DFT results

Formula & Symmetry & System & Theory & Magnetic moment per atom [μB per atom] \\
\hline
Gd$_{4}$PtHg$_{2}$Ga & Pmmm, No. 47 & uniaxial strain ε = -0.75% along [010] & PBEsol & 3.56 \\
MnFe$_{3}$Si$_{4}$ & R3, No. 146 & - & PBEsol & 0.11 \\
CoNi2Pd & P4/mmm & - & PBEsol+SOC & 0.82 \\
LuNiO$_{3}$ & Pnma, No. 62 & - & PBEsol & 0.17 \\
AgCo$_{4}$Ni$_{3}$ & P3m1, No. 156 & under biaxial strain of -2.25% in the (0001) plane & r2SCAN & 1.12 \\
V$_{2}$MoS$_{4}$Se$_{2}$ & P$\bar{6}$m2, No. 187 & - & TASK & 0.22 \\
Fe$_{2}$Si & P$\bar{3}$m1, No. 164 & under biaxial strain of -1% in the (0001) plane & LDA & 0.63 \\
MgNi$_{2}$O$_{3}$ & Immm, No. 71 & - & N12 & 0.63 \\